Calculated properties

clean (110) surface of tungsten, reaction Si(nPr)(OMe)3 → C6H15O3Si* + H* (by C-H scission; Si(nPr)(OMe)3 = trimethoxy(propyl)silane), 1.13 nm² cell, gas at 10 Pa by transition-state theory on rev-vdW-DF2//r²SCAN+rVV10 (remark: this method missed its lab check on sticking probabilities; other bonds change too; with estimated vibrations) -> log10 of the reverse rate constant in s⁻¹ (250 °C) 0.0